{"formula": "antimony(V) sulfide (Sb2S5)", "sg": "No. 18", "xc": "r2SCAN+rVV10", "total magnetic moment per atom [Bohr magnetons per atom]": 0.00}
{"formula": "InGa5Hf9N9S3Cl3", "sg": "No. 147", "xc": "r2SCAN+rVV10", "total magnetic moment per atom [Bohr magnetons per atom]": 0.00}
{"formula": "AcBiO4", "sg": "I41/amd", "xc": "r2SCAN", "total magnetic moment per atom [Bohr magnetons per atom]": 0.00}
{"formula": "divanadium carbide (V2C)", "sg": "No. 164", "xc": "r2SCAN", "total magnetic moment per atom [Bohr magnetons per atom]": 0.00}